compound  space group  theory  remark  highest phonon wavenumber at q = 0 (without LO–TO splitting) [1/cm]
SrCaCd  P4/nmm  r2SCAN meta-GGA  without LO-TO splitting  203
CuGaN2Ti4  P-6m2, No. 187  DFT (PBEsol)  without LO-TO splitting  614